Calculated properties

According to r²SCAN, La2Au3Al [Fmmm] has a La 5d partial density of states at the Fermi level per eV per La atom of 1.07, a La 4f partial density of states at the Fermi level per eV per La atom of 0.15, an Au 5d partial density of states at the Fermi level per eV per Au atom of 0.082 and an Al 3p partial density of states at the Fermi level per eV per Al atom of 1.04.

According to r2SCAN+rVV10, Na2MgSnBr6 [R3] has a calculated E_g (direct) of 3.56 eV and a bandgap calculated with spin–orbit coupling (SOC) of 3.37 eV.

At the HSE level, TaRuAs [F-43m] shows a calculated E_g of 1.33 eV.

At the r²SCAN level, Mg₈In₂Sb (magnesium indium antimonide) [C2/m, #12] shows a minimum magnesium–indium bond distance d_min of 3.08 angstrom and a minimum magnesium–antimony bond distance d_min of 3.17 angstrom.

At the r2SCAN+rVV10 level, Fr₂LiGdCl₆ (francium lithium gadolinium chloride) [Fm-3m, #225] shows a local magnetic moment on Gd of 6.94 μ_B.

According to r²SCAN, LaScZn₄ intermetallic [P6/mmm, #191] has a C11 of 161 GPa, a C12 of 44.0 GPa, a C13 of 33.3 GPa, a C33 of 131 GPa and a C44 of 32.0 GPa.

According to r²SCAN, Mg₃ZnAl₁₂ intermetallic [P4/mmm, #123] has a L* value of 95, a CIELAB a* of -1, a b* of -1 and a C* of 1.

At the r²SCAN level, Pd₆ZnSb (palladium zinc antimonide) [P4/mmm, #123] shows a shortest Pd–Pd bond length of 2.74 angstrom, a minimum palladium–zinc bond distance d_min of 2.74 angstrom and a minimum palladium–antimony bond distance d_min of 2.81 angstrom.

At the r²SCAN level, Na₂Cd₂IrO₆ (sodium cadmium iridium oxide) [C2/m, #12] shows a mean atomic volume of 13.5 Å³ per atom.

According to r2SCAN+rVV10, UICl₂ [Cmcm, #63] has a mean atomic volume of 28.0 Å³ per atom.

According to r²SCAN, Zr2Pd2CuAgIn2 [P-4m2] has an average interband dielectric loss factor ε″ over the 800–2500 nm band of 27.

At the r²SCAN level, BaMgAl intermetallic [Pnma, #62] shows an ε_2 at 0.5 eV excluding the intraband (Drude) term of 36, an ε_2 at 0.75 eV excluding the intraband (Drude) term of 26, an ε_2 at 1 eV excluding the intraband (Drude) term of 18, an ε_2 at 1.25 eV excluding the intraband (Drude) term of 22, an ε_2 at 1.5 eV excluding the intraband (Drude) term of 22 and an ε_2 at 2 eV excluding the intraband (Drude) term of 16.

At the r²SCAN level, ZrRh₅Al₄ intermetallic [P4/mmm, #123] shows a shear modulus of elasticity of 104 GPa, an elastic modulus of 267 GPa, a Poisson coefficient of 0.28, a crystallographic density D_x of 8.43 g/cc, a bulk modulus (K) of 206 GPa and a universal elastic anisotropy index of 0.03.

According to r2SCAN+rVV10, CsAsSe₃ [P2₁, #4] has a mean atomic volume of 33.2 Å³ per atom.

According to r²SCAN, KSbF5 [Cm] has a CBM effective mass of 1.90 mₑ.

According to HSE, InGaBr₂ (indium gallium bromide) [P2₁/m, #11] has a calculated E_g of 1.38 eV.

At the r²SCAN level, La₂CoGa intermetallic [Cmcm, #63] shows an occupation n_5d per La atom of 2.3, a band center ε_5d − E_F of occupied La states of -1.77 eV, an occupation n_4f per La atom of 0.2, a band center ε_4f − E_F of occupied La states of -1.29 eV, an occupation n_3d per Co atom of 7.9 and a band center ε_3d − E_F of occupied Co states of -1.88 eV.

According to r2SCAN+rVV10, C₁₀H₁₂ClN₃O [P-1, #2] has a shear modulus of elasticity of 5.3 GPa, an elastic modulus of 14.3 GPa, a Poisson coefficient of 0.34, a crystallographic density D_x of 1.51 g/cc, a bulk modulus (K) of 14.0 GPa and a universal elastic anisotropy index of 11.

At the r2SCAN shifted to the HSE06 gap level, Bi₂ZnO₆ (bismuth zinc oxide) [P-31m, #162] shows a calculated E_onset − E_g of 0.02 eV, an absorption threshold for vertical transitions at α = 10 μm⁻¹ of 3.22 eV, a coefficient of direct absorption for 589 nm light of 6.2 per μm and an ideal solar cell efficiency for a 0.5 μm thick absorber with direct absorption only of 31.8 %.

At the r²SCAN level, NaBeBO₃ [P-1, #2] shows a mean Bader charge on sodium atoms of 0.88 e, a mean Bader charge on beryllium atoms of 1.77 e, a mean Bader charge on boron atoms of 2.43 e and a mean Bader charge on oxygen atoms of -1.69 e.

According to r²SCAN, Cr2RuRh [Cm] has a J_s of 0.036 T and an electron spin polarisation at ε_F of -3 %.

According to r²SCAN, PuHfF6 [Fm-3m] has a calculated E_g of 0.00 eV.

According to r²SCAN, Ga₁₃Al₃ intermetallic [P1, #1] has a mean atomic volume of 17.8 Å³ per atom.

According to r2SCAN+U shifted to the HSE06 gap, Co₂Ta₂O₇ (cobalt tantalum oxide) [C2/m, #12] has a refractive index at 589 nm in a direction 31° from the a axis of 1.98, a refractive index n for 589 nm light polarised at 41° to the c axis of 2.00 and an index of refraction for b-polarized light (589 nm) of 2.04.

According to r²SCAN, MgNb₅Rh₆ intermetallic [P2/m, #10] has a V_zz at the Mg nucleus of -0.56 ×10²¹ V/m², a Mg-site field-gradient asymmetry parameter of 0.63, a Mg quadrupolar coupling magnitude of 2.71 MHz and a highest NQR transition frequency for Mg of 0.763 MHz.

At the HSE level, Li₂CdI₄ (lithium cadmium iodide) [I-4, #82] shows a calculated E_g (direct) of 3.96 eV, a bandgap calculated with spin–orbit coupling (SOC) of 3.61 eV and a calculated smallest same-k valence-to-conduction gap with SOC of 3.61 eV.

At the r²SCAN level, Sc5Ir4Pt [P4/mmm] shows a small-sphere absorption in water over the 400–700 nm range of 24 μm²/μm³ and a small-sphere absorption in water over the 700–1350 nm range of 3.6 μm²/μm³.

According to r2SCAN+U, La₃CdFe₄O₁₂ (lanthanum cadmium iron oxide) [Pm, #6] has a formation energy per atom of -2.46 eV/atom.

At the r²SCAN level, Ba₂NiIr₃Sn₄ intermetallic [P-4m2, #115] shows a reflectivity (450 nm) of 45 %, a reflectivity (550 nm) of 57 %, a reflectivity (633 nm) of 56 % and a reflectivity (650 nm) of 56 %.

At the r2SCAN+U level, BiCu₃Ni₄O₁₂ (bismuth copper nickel oxide) [Im-3, #204] shows a Ni-projected spin moment magnitude from a calculation with spin-orbit coupling of 1.17 μ_B and a total spin moment M_spin with spin–orbit coupling (SOC) of 4.00 μB per formula unit.

According to r2SCAN+rVV10, CdGa₂I₂Br₂ [C2/m, #12] has a formation energy per atom of -0.57 eV/atom.

At the r²SCAN level, TiRuSb (titanium ruthenium antimonide) [Pnma, #62] shows a plasma energy ħω_p of 2.68 eV, a Fermi velocity v_F (rms) of 2.68 ×10⁵ m/s, a resistivity–mean free path product (ρλ) of 20.1 ×10⁻¹⁶ Ω m², a lowest plasma frequency ω_p of 2.54 eV, a maximum Drude plasma frequency of 2.83 eV and a resistivity–mean free path product along the best axis of 19.7 ×10⁻¹⁶ Ω m².